Formula & Symmetry & Case & Method & Remark & Result \\
\hline
Y2PtAs2 & P63mc, hexagonal & - & PET-OMAD-S (machine-learned potential) & - & G_Hill 44.78 GPa; isotropic Young's modulus in the Voigt–Reuss–Hill (VRH) scheme 116.0 GPa; elastic tensor component C11 183.4 GPa; elastic tensor component C12 101.9 GPa; elastic tensor component C13 57.78 GPa; elastic tensor component C33 104.2 GPa \\
Nb2CN & P3m1, trigonal & neutral carbon vacancy (V_C) (site 2 of 2), relative to the pure elements, supercell of 32 atoms & mBEEF & doubtful: it includes the strain energy of another functional's geometry & defect formation enthalpy ΔHf 0.97 eV \\
KV3Sb5 & P6/mmm & As substituting for Sb (3-fold site), 1 in 15 & PET-OMAD-S (machine-learned potential) & - & ΔE_sub -0.24 eV \\
AsP5 & Cm, monoclinic & - & r2SCAN+D3(BJ) & - & formation enthalpy 0.03 eV atom⁻¹ \\
CaZn2Si2 & I4/mmm, tetragonal & - & DFT (r2SCAN) & - & formation enthalpy -0.33 eV atom⁻¹ \\
TaMn5Al4 & P4/mmm & (110) surface, 8.4 Å film & DFT (PBEsol) & - & γ_surf 2.14 J m⁻² \\
Ti6CrGa5(001) surface & Immm, orthorhombic & slab thickness = 12.0 Å & hybrid DFT (HSE06) & - & work function Φ 4.40 eV \\
CaNb2O6(010) surface & C2/m, monoclinic & slab thickness = 7.6 Å & SG4 & doubtful: it includes the strain energy of another functional's geometry & γ_surf 0.80 J m⁻² \\